With GGA-PBEsol, we obtain for Na4CuNCl2 in Immm a compression modulus of 32 GPa. Calculations on Mg2Nb2Zr in I4/mmm with r²SCAN yield a D(E) averaged from about 0.2 eV below to about 0.2 eV above EF of 0.852 states/eV per atom. With MACE-MPA-0 (machine-learned potential), we obtain for PbSe2 in I4/mcm (at 1 GPa) a V/N of 26.8 Å³/atom. Calculations on Ti6IrBi in Pm-3 with HISS (remark: without LO-TO splitting) yield a highest-frequency Γ mode without LO–TO splitting of 362 cm⁻¹.